Calculated properties

Crystal  Case  Method  Remark  Result
amorphous In2O3  O atom (bonded to 4 In at 2.14 to 2.23 Å) (the lower in coupling of 2 such), defect-free, quenched sample 3  r²SCAN  such values missed their lab check; a learned potential made the glass  ¹⁷O quadrupole coupling C_Q (eQV_zz/h) -1.77 MHz; quadrupole asymmetry parameter η 0.85
the intermediate in the aqueous oxidation of the Si-Ge bond of Si(GeH3)3-GeH3 (a cluster model of SiGe) by H2O2  3 further explicit waters, etchant at 1 mol/L, multistep oxidation; at this point: adduct  B3LYP-D4/C-PCM  -  r(Si–Ge_leaving) 2.544 angstrom; new-bond length d(Si–O) 1.991 angstrom; angle θ between the newly formed bond and the bond to the leaving group (LG) 176 deg